S2SeY2 (space group R-3m) / rev-vdW-DF2 / average electron effective mass 0.79 m0
C14H8Se2 (space group P21/c), at 1.5 GPa / HLE16 / theoretical minimum direct energy gap 2.475 eV